Within HSE06-D3(BJ)//r2SCAN+rVV10, the etch step *Hf + *OH + HF(g) + NH3(g) → *Hf-F + H2O(g) + NH3(g) (HF turning OH into H2O, with NH3 as the proton's relay) on amorphous HfO2 surface with an OH density of 6.7 nm⁻² (A = 1.19 nm² per surface cell) (remark: not checked against measurements; a higher saddle may lie on the way; one patch of a glass that a learned potential made; the product is barely a minimum; the saddle covers only a later part of the step; the saddle covers only part of the step) is found to have an activation energy of the reverse reaction, measured from the adsorbed products of 0.01 eV.
Within HSE06, an N dangling bond (backed by three Ga) near the interface of Al2SiO5 on GaN(0001) (1.0 Å into the GaN from interface 2, the N face, (000-1), of GaN against Al2SiO5, total charge 0, reaction: N-H → bare N + H on a nearby anion) (remark: one path at one site in one model; the products have a lower arrangement; not checked against measurements) is found to have a reverse reaction barrier of 0.11 eV and an EFS − EIS of 1.74 eV.
the •Si≡Si3 defect near the HfO2/Si(001) interface (0.6 Å into the Si from interface 1, the upper (001) face of Si against HfO2, total charge 0, reaction: Si• + NH3 → Si-NH2 + H) was studied in LC-ωPBE (remark: one path at one site in one model; the bonds that change differ from those named; the released atom ends up bonded, not free; the products have a lower arrangement; not checked against measurements), where its reverse reaction barrier equals 0.84 eV.
The etch step (*O)3SnF + HF(g) → (*O)2SnF2···*OH (HF adding across the Sn-O back bond; Sn in place of the reacting Si atom) on α-cristobalite SiO2(101) surface with 4.9 single silanols/nm² (1.63 nm² slab model) was studied in HSE06-D3(BJ)//r2SCAN+rVV10 (remark: r2SCAN+rVV10 missed its lab check on barriers; the product has a lower form), where its reverse barrier height equals 0.51 eV.
Within r2SCAN+rVV10, near-interface oxygen vacancy in a-Al2O3/a-SiO2 (5.2 Å into the amorphous Al2O3 from interface 1, total charge 0, reaction: among the atoms of the O vacancy + H2, a step that breaks Al-O, Al-H, Al-H, Al-O, Al-H and Al-O and forms Al-O, Al-O, Al-O and Al-H) (remark: one path at one site in one model; a more direct path may be much lower; the climb out of an intermediate well exceeds this barrier; more than one step, with one saddle converged; the products have a lower arrangement; the end differs between HSE06 and r2SCAN; not checked against measurements) is found to have a reverse reaction barrier of 0.34 eV.
The etch step *Ga + *AsH + HF(g) + NH3(g) → *Ga-F + *AsH-H + NH3(g) (HF splitting its H-F bond over Ga and AsH, with NH3 as the proton's relay) on GaAs(100)(2×2) whose outermost As dimers each bear a single H (A = 1.28 nm² per surface cell) was studied in HSE06-D3(BJ)//r2SCAN+rVV10 (remark: not checked against measurements; a higher saddle may lie on the way; a lower path may exist; the saddle covers only a later part of the step; the saddle covers only part of the step), where its activation energy of the reverse reaction, measured from the adsorbed products equals 0.26 eV.
Within rev-vdW-DF2//r2SCAN+rVV10, the etch step (*Si)GeH3 + *Ge-H → *Si + *Ge + GeH4(g) (GeH4 leaving, with a neighbour's H; once the site has reacted with 2 H2) on H/Si0.5Ge0.5(100)-(2×1) at a coverage of one H on each dimer atom (Ge site with initial Ge-H bond lengths of 1.53, 1.53 and 1.54 Å and Ge-Si of 2.40 Å, cleavage of the 2.40 Å bond, 1.22 nm² surface cell) (remark: r2SCAN+rVV10 missed its lab check on barriers; may include the relief of strain in an etched pit; one random arrangement of the alloy) is found to have an activation energy of the reverse reaction starting from the adsorbed products of 0.75 eV.
The etch step (*NH)2(*O)Si(OH) + HCl(g) → (*NH)2SiCl(OH) + *OH (HCl breaking the Si-O back bond) on amorphous Si2N2O surface with 1.7 NH2/nm², 3.4 OH/nm² and 3.4 NH/nm² (1.18 nm² slab cell, reaction at the Si with starting bonds of 1.62 and 1.66 Å to O and 1.70 and 1.73 Å to N, of which the 1.66 Å one is cleaved) was studied in r2SCAN+rVV10 (remark: this method missed its lab check on barriers; a higher saddle may lie on the way; its edge-sharing tetrahedra may be unusually reactive; one patch of a glass that a learned potential made; one site of one small amorphous model; the saddle covers only a later part of the step; the saddle covers only part of the step; the surface is metastable, as it has a lower form), where its reverse barrier height equals 0.98 eV.
Within HSE06, a regular O site near the Si4O5N2/Si(001) interface (0.2 Å into the Si from interface 1, total charge +1, reaction: H in a bond of the channel → H on the interface's O) (remark: one path at one site in one model; an end point may not be fully relaxed; more than one step, with one saddle converged; not checked against measurements) is found to have a reverse reaction barrier of 1.16 eV.
The etch step Cl2(g) → Cl (on a further Si) + Cl (on a further Si), with the surface's Si-Si and Si-Si parted, and Si-F formed (the first reaction of Cl2 near the Si-Si back bond of (*Si)SiF3; once the site has reacted with 2 F2) on Si(111):F (1 F per top Si) (1.15 nm² slab model) was studied in RPBE//r2SCAN+rVV10 (remark: r2SCAN+rVV10 missed its lab check on barriers; a ligand bridges two atoms, which the equation doesn't show; an adsorbed atom starts beneath the surface; another bond may react more easily), where its reverse barrier height equals 1.28 eV.
The etch step CCl4(g) → CCl3 (on 1 Ir) + Cl (on 1 Ir), where the CCl3 is held only through its Cl, with no bond from its C to the surface (CCl4 breaking its C-Cl bond) on bare IrO2(110) (1.20 nm² cell) was studied in rev-vdW-DF2//r2SCAN+rVV10 (remark: not checked against measurements; a far lower form of the product probably exists; its electronic state is in doubt), where its activation energy of the reverse reaction equals -0.04 eV.
near-interface oxygen vacancy in a-ZrO2/a-Al2O3 (0.9 Å into the amorphous Al2O3 from interface 1, total charge +2, reaction: H in the O vacancy + H on a nearby anion → the vacancy + H2) was studied in r2SCAN (remark: one path at one site in one model; the products have a lower arrangement; not checked against measurements), where its reverse reaction barrier equals 0.63 eV and its EFS − EIS equals 0.18 eV.
The ligand transfer O* + SO2Cl2 → O-SO2Cl* + Cl*, which hands Cl to a top Y atom (originally bonded to 5 O) on clean (111) surface of bixbyite Y2O3 (A = 1.94 nm² per surface cell) was studied in HSE06-D3(BJ)//r2SCAN+rVV10 (remark: not checked against measurements; a barrierless path may exist; a higher saddle may lie on the way; the saddle covers only a later part of the step; the saddle covers only part of the step), where its activation energy of the reverse reaction equals 1.70 eV.
an As dangling bond (backed by two Ga and one Al) near the interface of Al2O3 on As-terminated GaAs(001) (1.0 Å into the GaAs from interface 2, the lower As-terminated (001) face of GaAs against Al2O3, total charge +1, reaction: among the atoms of As-H, a step that breaks As-H and forms As-H and As-As) was studied in HSE06 (remark: one path at one site in one model; a more direct path may be much lower; the atom ends bonded to another, not bare; not checked against measurements), where its reverse reaction barrier equals 1.46 eV.
The reaction ZrCp(NMe2)3 → Zr(C5H5)(NMe2)2* + NMe2* (dissociative adsorption) on bare Ge(100), with buckled dimers (p(2×2)) (lateral cell area of 1.28 nm²) was studied in HSE06-D3(BJ)//r2SCAN+rVV10 (remark: r2SCAN+rVV10 missed its lab check on barriers; a higher saddle may lie on the way; the saddle covers only a later part of the step; the saddle covers only part of the step), where its activation energy of the reverse reaction equals 0.30 eV.
Within RPBE//r2SCAN+rVV10, the etch step (*C)2(*CH)CH + HCl(g) → (*C)2CHCl + *CH2 (HCl breaking the C-C dimer bond) on diamond(100)-(2×1), with one H on each dimer atom (1.01 nm² cell) (remark: r2SCAN+rVV10 missed its lab check on barriers; a higher saddle may lie on the way; the saddle covers only a later part of the step; the saddle covers only part of the step) is found to have a reverse barrier height of 0.11 eV.
The reaction OH* + MeSO3H → O3SMe* + H2O (surface group's replacement) on hydroxylated MgO(111) with 13.1 bridging OH per nm² (lateral cell area of 0.91 nm²) was studied in RPBE//r2SCAN+rVV10 (remark: not checked against measurements; a higher saddle may lie on the way; a lower path may exist; the saddle covers only a later part of the step; the saddle covers only part of the step; the saddle may be that of another motion), where its reverse reaction barrier, largest minimum-to-saddle-point rise equals 0.23 eV.
Within RPBE//r2SCAN+rVV10, the etch step *TiI2 + *I → TiI3(g) (the Ti is an adatom, and takes I from the terrace) on Ti(0001) with 3.4 I/nm² on the terrace (A = 1.19 nm² per surface cell) (remark: not checked against measurements; its electronic state is in doubt; r2SCAN+rVV10's magnetism here may be an artefact; the product is barely a minimum; the saddle may be that of another motion) is found to have an activation energy of the reverse reaction, measured from the adsorbed products of 0.01 eV.
Within HISS, an O vacancy near the interface of Al2O3 on In0.5Ga0.5As(110) (0.3 Å into the amorphous Al2O3 from interface 1, the upper (110) face of In0.5Ga0.5As against Al2O3, total charge +1, reaction: H in the O vacancy → the vacancy + H on a nearby anion) (remark: one path at one site in one model; may include a change elsewhere in the stack; the climb out of an intermediate well exceeds this barrier; more than one step, with one saddle converged; the products have a lower arrangement; not checked against measurements) is found to have a reverse reaction barrier of 0.14 eV.
Within r2SCAN+rVV10, the reaction AlMe3 → AlMe2* + Me* (dissociative adsorption) on Pt(111) clean surface (lateral cell area of 1.07 nm²) (remark: this method missed its lab check on barriers; a higher saddle may lie on the way; its electronic state is in doubt; other bonds change too; the saddle covers only a later part of the step; the saddle covers only part of the step) is found to have an activation energy of the reverse reaction of 0.79 eV.
The etch step *Ta + *OH + HBr(g) → *Ta-Br + H2O(g) (HBr turning OH into H2O) on OH-terminated amorphous Ta2O5 (4.7 OH nm⁻²) (Ta site with six starting O neighbours at 1.86, 1.90, 1.93, 1.97, 2.16, 2.17 Å, cell area 1.27 nm²) was studied in rev-vdW-DF2//r2SCAN+rVV10 (remark: not checked against measurements; a barrierless path may exist; a higher saddle may lie on the way; one patch of a glass that a learned potential made; the saddle covers only a later part of the step; the saddle covers only part of the step; the surface is metastable, as it has a lower form), where its activation energy of the reverse reaction starting from the adsorbed products equals 0.13 eV.
The ligand transfer F* + B(OCH3)3 → OCH3* + BF(OCH3)2, which hands OCH3 to a top La atom (originally bonded to 9 F) on LaF3 (0001) (A = 1.33 nm² per surface cell) was studied in rev-vdW-DF2//r2SCAN+rVV10 (remark: r2SCAN+rVV10 missed its lab check on barriers; a higher saddle may lie on the way; a lower path may exist; the saddle covers only a later part of the step; the saddle covers only part of the step), where its activation energy of the reverse reaction, measured from the adsorbed products equals 0.73 eV.
The etch step (*C)SiH3 + H(g) → *C• + SiH4(g) (H• breaking the last Si-C back bond, from the Si side; once the site has reacted with 2 H2) on (0001)-oriented 4H-SiC in which every outermost silicon atom carries one hydrogen atom (0.98 nm² slab model) was studied in r2SCAN+rVV10 (remark: this method missed its lab check on barriers; a lower path may exist; may include the relief of strain in an etched pit; on the hexagonally stacked one of this polytype's two terraces; semilocal DFT tends to lower or remove radicals' barriers), where its activation energy of the reverse reaction starting from the adsorbed products equals 2.38 eV.
Within rev-vdW-DF2//r2SCAN+rVV10, the etch step *GaCl + Cl2(g) → *GaCl-Cl + Cl (on 1 P), where Cl is shared with Ga (Cl2 splitting its Cl-Cl bond; once the site has reacted with 1 Cl2) on clean GaP(110) surface (1.25 nm² slab model) (remark: not checked against measurements; a barrierless path may exist; a higher saddle may lie on the way; a lower path may exist; the molecule first splits at other atoms; the saddle covers only a later part of the step; the saddle covers only part of the step) is found to have a reverse barrier height of 0.12 eV.
Within rev-vdW-DF2//r2SCAN+rVV10, the reaction O-H* + (O)2Ti(NMe2)2* → (O)3Ti(NMe2)* + HNMe2 (later ligand exchange; following O-H* + Ti(NMe2)4 → O-Ti(NMe2)3* + HNMe2 and then O-H* + O-Ti(NMe2)3* → (O)2Ti(NMe2)2* + HNMe2; the grafted Ti is bonded to two O of the surface) on hydroxylated anatase TiO2(001), with 4.7 terminal OH per nm² (1.28 nm² cell) (remark: r2SCAN+rVV10 missed its lab check on barriers; a lower path may exist; other bonds change too; the proton has already passed before the step; the starting fragment isn't quite the equation's) is found to have a reverse reaction barrier relative to the adsorbed product state of 1.38 eV and an Ea,overall incl. desorption (largest energy increase from any state to a later one) of 1.43 eV.
Within HISS, an In dangling bond (backed by two P and one O) near the interface of Al2O3 on In-terminated InP(001) (0.4 Å into the InP from interface 2, the lower cation-terminated (001) face of InP against Al2O3, total charge 0, reaction: In• + NH3 → In-NH2 + H) (remark: one path at one site in one model; the released atom ends up bonded, not free; not checked against measurements) is found to have a reverse reaction barrier of 0.91 eV.
Within r2SCAN, the •Ge≡Ge3 defect near the HfO2/Ge(001) interface (0.6 Å into the Ge from interface 1, the upper (001) face of Ge against HfO2, total charge 0, reaction: Ge• + HCl → Ge-Cl + H) (remark: one path at one site in one model; the released atom ends up bonded, not free; an end point may not be fully relaxed; more than one step, with one saddle converged; not checked against measurements) is found to have a reverse reaction barrier of 0.45 eV.
Within r2SCAN+rVV10, an O-vacancy defect near the GeO2/Ge(001) interface, structure 2 (1.5 Å into the Ge from interface 1, total charge 0, reaction: Ge-Ge + H2O → Ge-OH + H-Ge) (remark: one path at one site in one model; the products have a lower arrangement; not checked against measurements) is found to have a reverse reaction barrier of 0.62 eV and an EFS − EIS of 1.49 eV.
a vacant O site near the amorphous SiO2/monolayer MoS2 interface (3.2 Å into the amorphous SiO2 from interface 1, total charge +1, reaction: Si-H-Si → Si-Si + H on a nearby anion) was studied in HISS (remark: one path at one site in one model; the products have a lower arrangement; not checked against measurements), where its reverse reaction barrier equals 2.01 eV and its EFS − EIS equals 0.38 eV.
Within RPBE//r2SCAN+rVV10, the reaction AlMe2(OiPr) → AlMe(OiPr)* + Me* (dissociative adsorption) on Co(0001) clean surface (lateral cell area of 0.84 nm²) (remark: r2SCAN+rVV10 missed its lab check on barriers; a higher saddle may lie on the way; the saddle covers only a later part of the step; the saddle covers only part of the step) is found to have an activation energy of the reverse reaction of 0.17 eV.
The etch step *TaO + *Cl → TaOCl(g) (the Ta is an adatom, and takes Cl from the terrace) on Ta(110) with 4.9 Cl/nm² on the terrace (A = 1.23 nm² per surface cell) was studied in RPBE//r2SCAN+rVV10 (remark: not checked against measurements; a higher saddle may lie on the way; other bonds change too), where its activation energy of the reverse reaction, measured from the adsorbed products equals 0.46 eV.
A Si dangling bond (backed by three Si, a centre of the Pb family) near the interface of SiO2 on pseudomorphic Si0.75Ge0.25(110) with the in-plane lattice constant of Si (0.7 Å into the Si0.75Ge0.25 from interface 2, total charge 0, reaction: Si-H + HF → Si-F + H2) was studied in r2SCAN+rVV10 (remark: one path at one site in one model; an end point may not be fully relaxed; the products have a lower arrangement; not checked against measurements), where its reverse reaction barrier equals 1.21 eV and its EFS − EIS equals 0.10 eV.